{"formula": "LaCrSbO6", "sg": "Cc, no. 9", "case": "temperature: 300", "xc": "Boltzmann equation in PET-OMat, on a structure that the potential relaxed and DFT didn't", "mean frequency-normalised phonon linewidth at 300 K from MLIP-based Boltzmann transport [%]": 2.67, "ratio of coherences' conductivity κC to total lattice thermal conductivity at 300 K (Boltzmann equation, machine-learned force field) [%]": 12.78, "MLIP-BTE ratio of four-phonon to total scattering for heat-conducting modes at T = 300 K [%]": 4.2, "thermal-conductivity-weighted median phonon mean free path at 300 K from the BTE with a machine-learning interatomic potential [nm]": 13.9}